hexagonal Mo2Ta7TlN10 [#187]
functional: r²SCAN+rVV10
K_0: 272 GPa

orthorhombic ReGaO5 [#19]
functional: r²SCAN
K_0: 22 GPa

orthorhombic Nb7TiN12 [#25]
functional: r²SCAN
K_0: 322 GPa

Sc3SeS [P4/nmm]
functional: r²SCAN+D4
K_0: 81 GPa

MgAl10O16 [R3m]
functional: r²SCAN
K_0: 208 GPa

Hf7AsO16 [P1]
functional: r²SCAN
K_0: 201 GPa

cubic CdCu22Eu6 [#225]
functional: r²SCAN
K_0: 75 GPa

tetragonal AlAgMn2 [#123]
functional: r²SCAN
K_0: 93 GPa

orthorhombic Au9MgK2 [#53]
functional: r²SCAN
K_0: 82 GPa

rhombohedral In2AuS3Cl [#166]
functional: r²SCAN+rVV10
K_0: 67 GPa

tetragonal Sn2Ni21B20 [#139]
functional: r²SCAN
K_0: 249 GPa

Ta3Ru8Sn5 [P4/mmm]
functional: r²SCAN
K_0: 231 GPa

trigonal Ti3AgS6 [#162]
functional: r²SCAN
K_0: 54 GPa

Zr8Ga3Ge11AsTe [Amm2]
functional: r²SCAN
K_0: 112 GPa

RbHfTi2N4 [P21/m]
functional: r²SCAN
K_0: 166 GPa

orthorhombic Cd2SbN3 [#36]
functional: r²SCAN+rVV10
K_0: 126 GPa

tetragonal Fe2Ba3O6 [#139]
functional: r²SCAN+U
K_0: 105 GPa

orthorhombic BeK2F4 [#62]
functional: PBEsol
K_0: 31 GPa

tetragonal Ni2MgTb2 [#127]
functional: r²SCAN
K_0: 74 GPa

tetragonal Al2Ni8Si [#139]
functional: r²SCAN
K_0: 198 GPa

tetragonal Be4CdTe5 [#115]
functional: r²SCAN+rVV10
K_0: 56 GPa

Sc3MgCu4 [Im-3m]
functional: r²SCAN
K_0: 90 GPa

Li8NiMn3O12 [P2]
functional: r²SCAN+rVV10
K_0: 132 GPa

orthorhombic CdLiNaTe2 [#36]
functional: r²SCAN+rVV10
K_0: 26 GPa